DFT results

| Formula | Symmetry | Theory | Result |
|---|---|---|---|
| LaCuZn₂Ga | Imm2 | DFT (r2SCAN) | ε2 at 0.5 eV excluding the intraband (Drude) term 67; ε2 at 0.75 eV excluding the intraband (Drude) term 54; ε2 at 1 eV excluding the intraband (Drude) term 38; ε2 at 1.25 eV excluding the intraband (Drude) term 26; ε2 at 1.5 eV excluding the intraband (Drude) term 18; ε2 at 2 eV excluding the intraband (Drude) term 17 |
| BaMg₂AgSi | I4mm | DFT (r2SCAN) | ε2 at 0.5 eV excluding the intraband (Drude) term 8.5; ε2 at 0.75 eV excluding the intraband (Drude) term 19; ε2 at 1 eV excluding the intraband (Drude) term 10; ε2 at 1.25 eV excluding the intraband (Drude) term 12; ε2 at 1.5 eV excluding the intraband (Drude) term 15; ε2 at 2 eV excluding the intraband (Drude) term 22 |
| Hf₃RhN | Cmcm | DFT (r2SCAN) | ε2 at 0.5 eV excluding the intraband (Drude) term 51; ε2 at 0.75 eV excluding the intraband (Drude) term 37; ε2 at 1 eV excluding the intraband (Drude) term 30; ε2 at 1.25 eV excluding the intraband (Drude) term 27; ε2 at 1.5 eV excluding the intraband (Drude) term 27; ε2 at 2 eV excluding the intraband (Drude) term 18 |
| PdAu₆In | Amm2 | DFT (r2SCAN) | ε2 at 0.5 eV excluding the intraband (Drude) term 49; ε2 at 0.75 eV excluding the intraband (Drude) term 45; ε2 at 1 eV excluding the intraband (Drude) term 33; ε2 at 1.25 eV excluding the intraband (Drude) term 27; ε2 at 1.5 eV excluding the intraband (Drude) term 17; ε2 at 2 eV excluding the intraband (Drude) term 11 |
| PdGa₂Al₈ | C2/m | DFT (r2SCAN) | ε2 at 3 eV excluding the intraband (Drude) term 12; ε2 at 5 eV excluding the intraband (Drude) term 3.7 |
| La₂Ir₄SnSb₃ | P4̄m2 | DFT (r2SCAN) | ε2 at 3 eV excluding the intraband (Drude) term 11; ε2 at 5 eV excluding the intraband (Drude) term 8.0 |
| BaAg3 | Pnma | DFT (r2SCAN) | ε2 at 3 eV excluding the intraband (Drude) term 5.0; ε2 at 5 eV excluding the intraband (Drude) term 4.2 |
| Co₆RhIr | P6̄m2 | DFT (r2SCAN) | ε2 at 0.5 eV excluding the intraband (Drude) term 51; ε2 at 0.75 eV excluding the intraband (Drude) term 35; ε2 at 1 eV excluding the intraband (Drude) term 30; ε2 at 1.25 eV excluding the intraband (Drude) term 40; ε2 at 1.5 eV excluding the intraband (Drude) term 49; ε2 at 2 eV excluding the intraband (Drude) term 37 |